DFT results

2H-WSe2, sheared by +1.12% between the [1-100] and [11-20] axes by GFN1-xTB (tight binding) (remark: doubtful) -> mean electron mass 0.57 m_e
MnGe4Te5 [I4] by PET-OMat-S (machine-learned potential) (remark: not the ground state) -> energy of formation -0.08 eV/atom
AlCu5Ni6 [Immm] by PBEsol -> energy of formation -0.11 eV/atom
Ni4Au5 [C2/m], in the ferromagnetic phase by BEEF-vdW (remark: doubtful) -> spin polarisation near the Fermi level -33.83 %
HfMgN2 [I41/amd] by AM05 -> computed band gap 0.71 eV
HgTeSe2 [C2/m] by sX-LDA -> computed band gap 0.41 eV
NiFe2W [P4/mmm], -0.8% (001) biaxial strain by PBEsol -> strain normal to the (001) plane 0.987 %
Sc4Pt3Zn [P4/mmm], -0.8% biaxial strain in the (001) plane by r²SCAN -> lattice constant a 3.308 Å, lattice constant c 12.96 Å, density 9.719 g/cm³, mean distance to the nearest neighbour 2.836 Å, shortest distance from Sc to its first shell of neighbours 2.826 Å, longest distance from Sc to its first shell of neighbours 3.339 Å
La2S2Te [Immm] by HSE06 -> energy of formation -2.23 eV/atom
Co2WHf3Ge3 [Amm2] by PBEsol -> volume 15.4 Å³/atom
Zn3Hg2CdSe6 [Pmm2] by HSE06 -> onset of strong absorption (10 per μm) 2.704 eV, reflectance at 589 nm 22.12 %, refractive index at 589 nm 2.737, extinction coefficient at 589 nm 0.306, refractive index at 193 nm 2.644, extinction coefficient at 193 nm 1.826
Fe2RuOsP4 [Pm] by r²SCAN -> lattice constant a 5.350 Å, lattice constant b 3.095 Å, lattice constant c 5.977 Å, density 8.840 g/cm³, mean distance to the nearest neighbour 2.228 Å, β of the conventional cell 90.25 °
HfGeSi2O8 [P3] by rSCAN -> computed smallest direct gap 5.237 eV
La2CoAg [P21/m] by MS-PBEl -> density of states within about 0.2 eV of the Fermi level 0.713 states/eV per atom
Sr2Ba2NaB3N6 [Fmmm], cell parameters taken from NaSr2Pb2B3N6 by HSE12 -> computed smallest direct gap 4.029 eV, hole mass (harmonic mean over directions) 0.684 m_e
Ag2CdSiS3Te [Cm], +2.4% biaxial strain in the (001) plane, other dimensions held by HLE17 -> hole mass (harmonic mean over directions) 1.079 m_e